Simulation summary

Cs(110) on HfB12(110)
functional: r²SCAN+rVV10
work of separation (WoS): 1.30 J/m^2
shortest interatomic distance across the interface: 3.11 angstrom
contact potential: -3.09 eV

Nb3Si(100) on Li3Sb(100)
functional: r²SCAN+rVV10
remark: this method failed a lab check: work of separation
work of separation (WoS): 1.95 J/m^2